Computed values

Q: What does r²SCAN with a full core hole give for an O atom (neighbours In at 2.11 Å (which has 6 O), In at 2.13 Å (5 O), In at 2.23 Å (5 O), In at 2.25 Å (6 O)) in a-In-Ga-O (cation ratio In:Ga = 2:1) (defect-free, quenched sample 5, 1 eV broadening, energy scale calibrated to ZnO's measured peak) (remark: such values missed their lab check; a learned potential made the glass)?
A: The photon energy at which the O K-edge absorption cross section first reaches 0.25 Mb is 531.69 eV, the centroid energy of the O K-edge absorption spectrum between 528 and 548 eV is 538.50 eV, the O K-edge XANES peak energy (peak 1 of 2) is 533.2 eV and the O K-edge photoabsorption peak location (no. 2 of 2) is 539.7 eV.